Computed values

optB86b-vdW gives tetragonal BiLaOS2 a volumetric mass density of 6.25 g/cm3 and a decomposition energy (negative if stable) of 1 meV atom⁻¹.
DFT-PBE gives GdSi (Pnma) a ΔHf of -0.81 eV per atom.